First-principles data

Crystal	Case	Functional	Remark	Reacting C–H bond distance at the saddle point [Å]	Reacting H–Ru bond distance at the saddle point [Å]	Reacting C–Ru bond distance at the saddle point [Å]
clean ruthenium (0001) surface	reaction Hf(NMe2)4 → C8H23HfN4* + H* (by C-H scission; Hf(NMe2)4 = tetrakis(dimethylamido)hafnium) at a full inhibitor layer of HCOOH (bound by HCOOH → CHO2* + ½ H2; 7.6 per nm²), cell footprint 1.57 nm²	r2SCAN+rVV10	the inhibitors move aside, over an unknown barrier	1.52	1.81	3.22